Computed values

Q: What does DFT-PBE give for Ga₃Al₃N₅P (P3m1, no. 156)?
A: The lattice constant a is 3.266 Å, the lattice constant c is 16.19 Å, the density is 4.342 g/cm³, the mean distance to the nearest neighbour is 1.975 Å, the shortest distance from P to its first shell of neighbours is 2.226 Å and the longest distance from P to its first shell of neighbours is 2.389 Å.

Q: What does DFT-PBEsol give for MnFe₂Ni₉ (Cmmm, no. 65) (+3% biaxial strain in the (100) plane)?
A: The lattice constant a is 4.858 Å, the lattice constant b is 15.28 Å, the lattice constant c is 3.602 Å, the density is 8.630 g/cm³, the mean distance to the nearest neighbour is 2.423 Å and the shortest distance from Ni to its first shell of neighbours is 2.411 Å.